At the r²SCAN level, a molybdenum-on-aluminum substitution (MoAl) in alpha-aluminum(III) oxide (most stable geometry for each charge state) (remark: the supercell may bias an open shell's anisotropy; not checked against measurements) shows a slope of the formation energy with tensile biaxial strain in the (001) plane (charge 0) of -249 meV/% and a slope of the formation energy with tensile strain under uniaxial stress along [100] (charge 0) of -88 meV/%.